Calculated properties

When one added water molecule (whole or as two hydroxyls) in amorphous In-Ga-Zn oxide (In:Ga:Zn = 4:2:3) (at a site beside a void where it rests at charge 0 as two hydroxyls, with O bonded to Zn at 2.02 Å, In at 2.18 Å, In at 2.43 Å, and O bonded to Zn at 2.01 Å, Zn at 2.07 Å, In at 2.42 Å) is calculated with HSE06 (relaxed in HSE06) (remark: a learned potential made the glass; not checked against measurements, and a related check on crystals missed; one site in one model), the energy of the dissociated state (two OH groups) relative to the molecular state is -0.38 eV.

We ran ωB97M-V//ωB97X-D3(BJ) on PF₃ neutral loss (Mo(PF₃)₄⁻ → Mo(PF₃)₃⁻, gas phase) (remark: not checked against measurements) and found that its reaction energy for dissociation at 0 K is 2.00 eV.

When the etch step (*O)2SiF2 + H2O(g) + H2O(g) → (*O)SiF2(OH) + *OH + H2O(g) (H2O breaking the Si-O back bond, with a second H2O as the proton's relay; once the site has reacted with 1 HF) on amorphous SiO₂ with a surface OH density of 4.1 nm⁻² (at the silicon atom that originally has 1.57 and 1.58 Å Si-F bonds and 1.60 and 1.61 Å Si-O bonds, losing the 1.61 Å bond, 1.45 nm² per cell) is calculated with RPBE//r2SCAN+rVV10 (remark: not checked against measurements; one patch of a glass that a learned potential made; one site of one small amorphous model; the surface is metastable, as it has a lower form), the energy change on co-adsorbing the two unreacted molecules (negative means bound) is -0.72 eV and the E_rxn (non-interacting products minus non-interacting reactants) is -0.32 eV.

When the reaction HF(g) → HF(surface, split or whole) on hydroxylated monoclinic HfO2(-111), with 2.3 terminal OH and 2.3 bridging OH per nm², after adsorbing 1.5 HF per nm² (1.31 nm² cell) is calculated with (RPA+rSE)@PBEsol//r2SCAN+rVV10 (remark: not checked against measurements; rSE may overbind here), the coverage-averaged reaction energy, 0 → this coverage is -1.83 eV.

When the dissociation of adsorbed CH₃CCH₃ into adsorbed CH₃CCH₂ and H on the Ni/Si-terminated NiSi(111) surface is calculated with RPBE//rev-vdW-DF2 (remark: not checked against measurements), the surface reaction energy ΔE, each adsorbate in its own cell is -0.97 eV.

When an isolated pair of neutral I and Xe atoms (lowest electronic state found, head-on collision, by centre-of-mass energy) is calculated with scalar-relativistic CCSD(T) (remark: not checked against measurements), the distance of closest approach at 1 eV is 2.729 angstrom, the distance of closest approach at 3 eV is 2.422 angstrom, the distance of closest approach at 10 eV is 2.062 angstrom, the distance of closest approach at 30 eV is 1.713 angstrom, the distance of closest approach at 100 eV is 1.346 angstrom and the distance of closest approach at 300 eV is 1.038 angstrom.

We ran PBEsol on a (001) superlattice of anatase TiO2 and ZrO2 (2 and 2 cation planes in turn, stress-free, space group P21/m, the ideal anatase cell's axes a ≤ b, single domain at 0 K and fixed strain) (remark: the same calculation in r2SCAN+rVV10 missed its lab check) and found that its lowest principal static k-value is 13.2, its second-largest principal static dielectric constant is 28.7 and its largest principal component of the total (electronic + ionic) static dielectric tensor is 43.7.

When a Zn atom (bonded to 4 O; 2.48 Å from the defect) at interstitial H (charge +1; as a hydroxyl; nearest metals Zn at 2.5 Å, In at 2.5 Å, Ga at 2.6 Å, Zn at 2.7 Å and Zn at 3.0 Å) in a-In–Ga–Zn–O with cation ratio In:Ga:Zn = 5:1:6 is calculated with r2SCAN (remark: such values missed their lab check; a learned potential made the glass; includes a lasting rearrangement of the glass), the electric quadrupole interaction constant C_Q(⁶⁷Zn) is 24.3 MHz and the quadrupole asymmetry parameter η is 0.44.

We ran rev-vdW-DF2 on NH₂NH(a) → NH₂(a) + NH(a) on the molybdenum (321) surface (remark: not checked against measurements) and found that its surface reaction energy ΔE, each adsorbate in its own cell is -2.74 eV.

When an Oᵢ center in β-trisilicon tetranitride (space group P6₃/m) (defects of charge -2 at 1 × 10²⁰ cm⁻³, no scattering by free electrons or holes) is calculated with HSE06 (partly with r2SCAN force constants) + T-matrix and Boltzmann transport (remark: the same calculation in r2SCAN missed its lab check on dopants that give free carriers; the defect's scattering is probably a little low; this method makes the pure crystal's conductivity far too high), the lattice thermal conductivity perpendicular to the c axis at room temperature is 85.6 W m⁻¹ K⁻¹ and the phonon thermal conductivity parallel to the c-axis at room temperature is 165 W m⁻¹ K⁻¹.

When the (V(Zn) + Si(Ga)) complex in monoclinic indium gallium zinc oxide (space group P2/m) (Ga and Zn ordered in rows, charge 0, spin 1/2, about C1 symmetry, nucleus: Ga with 4 O at 1.83 to 1.88 Å, 2.45 Å from the atom with the most spin) is calculated with HSE06 (remark: this charge is never the stable one; the isotropic part lacks core polarization), the smallest-magnitude principal value of the ⁶⁹Ga hyperfine tensor is -49.3 MHz, the ⁶⁹Ga A-tensor eigenvalue of intermediate magnitude is -51.5 MHz and the gallium-69 hyperfine parameter along the principal axis of strongest coupling is -52.7 MHz.

We ran HSE06 on a B(Sb) center in aluminium antimonide (μ_i = μ_i(pure element) for every species) (remark: not checked against measurements) and found that its formation energy (E_F = E_g/2) is 2.10 eV, its energetically most favorable charge state, Fermi level halfway between VBM and CBM is -2 e and its formation energy at the VBM for charge state -2 is 3.85 eV.

We ran PBEsol on the (210) surface of RuAl (space group Pm-3m) (unreconstructed, vicinal to (110), lowest-energy edge termination in PBEsol at midway chemical potentials, whose least coordinated atom is Al with 8 neighbours, with 0.5 more Al atoms per period than the crystal and its terraces would have) (remark: not checked against measurements) and found that its E_surf (chemical potentials midway between the pure elements' limits) is 2.18 J/m².

We ran RPBE on rescaled r2SCAN geometries on an isolated 3.04 nm thick (100) slab of cubic copper (space group Fm3̄m) (17-layer slab at 300 K, current in the [011] direction) (remark: not checked against measurements) and found that its ballistic conductance normalised to width is 44.0 G₀/nm, its Sharvin conductance per unit area is 1.09 ×10¹⁵ S/m², its (G_bal/A)/(G_bal/A)_bulk is 0.976 and its σ/σ_bulk (same constant τ) is 0.927.

We ran PBEsol on SrTiO₃ crystallized in a perovskite lattice ((001) film clamped to the lattice of SrRuO3, space group Cc, pseudocubic axes a ≤ b) (remark: the same calculation in PBEsol on the r2SCAN+rVV10 structure missed its lab check; its symmetry isn't settled) and found that its electronic contribution to the permittivity along a is 6.09, its high-frequency dielectric constant along b is 6.08 and its cc component of the high-frequency dielectric tensor ε_∞ is 6.16.

We ran r2SCAN-D4/SMD//B3LYP-D4 on the aqueous oxidation of the Si-As bond of Si(OH)3-AsH2 (a cluster model of arsenic-doped silicon) by peracetic acid (1 M etchant, 3 extra explicit solvent waters, competing path to the lowest found, oxidation in multiple steps) (remark: this method missed its lab check) and found that its Gibbs free energy barrier at 25 °C (largest rise from the reactants or any preceding minimum) is 39.8 kJ mol⁻¹.

When a PbTiO₃(001) thin-film capacitor (polar tetragonal P4mm phase) with VN(001) electrodes at zero bias (short circuit) (17 cation planes thick, ending in PbO, rock-salt VN strained to fit the film, abrupt single-domain model) is calculated with r2SCAN+rVV10 (remark: not checked against measurements; the electrode is strained by up to 5.3%; carriers spilled into the film in r2SCAN+rVV10, so barriers and fields reflect a pinned band edge, not the interface), the out-of-plane polarization of the mid-film structure, evaluated at zero field is 93.5 μC cm⁻² and the electric displacement field (D) at the film midplane is 93.6 μC cm⁻².

We ran ωB97X-D3(BJ) on gaseous ClF4⁻ (singlet, anion of: chlorine tetrafluoride) and found that its Cl Hirshfeld charge is 0.35 e and its partial charge per F atom (Hirshfeld) is -0.34 e.

When the reaction ScCl* → Sc* + Cl* on Al/Sc-terminated Al3Sc(111) precovered with 12.1 N per nm² (1.16 nm² cell) is calculated with r2SCAN+rVV10//rev-vdW-DF2 (remark: the same calculation in rev-vdW-DF2 missed its lab check on clean surfaces' barriers; the layer has a lower arrangement that the search missed; the barrier may be too high, as the path starts above the reactants' lowest state; the surface itself rearranges; the layer rearranges into a higher form than its reference, and a lower one may exist; may include a further rebuilding of the surface), the transition-state destabilisation relative to the clean surface, both energies referenced to the gas (positive = less stable) is -2.66 eV.

We ran r2SCAN on PBEsol geometries on randomly distributed Hf vacancies in orthorhombic hafnium disilicide (space group Cmcm) (concentration 18% on the hafnium sublattice, 5.9 per 100 sites overall) and found that its DOS at E_F is 0.25 states/(eV atom).

We ran r2SCAN+rVV10 on an unsupported (100) thin film of fluorite-structured CeO₂ (Fm-3m) with 6 cation layers (with 2 adsorbed H₂O per face in a 29 Å² surface unit cell) (remark: not checked against measurements) and found that its surface stress component parallel to the 5.43 Å lattice vector (positive = tensile) is -0.62 N/m, its surface stress f_⊥ (perpendicular to the 5.43 Å cell edge, positive for tension) is -0.62 N/m and its magnitude of the surface stress f_xy (x along the 5.43 Å cell edge) is 0.00 N/m.

We ran r2SCAN on a C dangling bond with three Si back bonds near the interface of SiO₂ on 4H-SiC{0001} polar faces (0.8 Å into the 4H-SiC from interface 2, the C face, (000-1), of 4H-SiC against SiO2, total charge 0, reaction: C• + HF → C-F + H) (remark: one path at one site in one model; only H's modes are counted; not checked against measurements) and found that its zero-point vibrational energy (ZPVE) correction to the forward barrier height, with H is -0.241 eV, its ZPE correction to the forward barrier (D) is -0.170 eV, its zero-point energy correction to the reverse barrier for hydrogen is 0.019 eV, its ZPVE correction to the reverse reaction barrier with D is 0.014 eV, its reaction ZPE change, products minus reactants, with ¹H is -0.260 eV and its ΔZPE of reaction for D is -0.184 eV.

When orthorhombic La₃Os (space group Pnma) (r2SCAN-relaxed structure, c < a < b) is calculated with r2SCAN, the ⟨v_F⟩ is 1.94 ×10⁵ m/s.

When GaN:Li,Nb (8.33 and 8.33 cat%, respectively), layered hexagonal structure with the layers fixed flat (cell and ions relaxed to zero stress, single Ga₄₀Li₄Nb₄N₄₈ SQS cell) is calculated with HSE06 on r2SCAN+rVV10 geometries (remark: not checked against measurements), the total energy relative to the wurtzite structure is 267.0 meV per formula unit.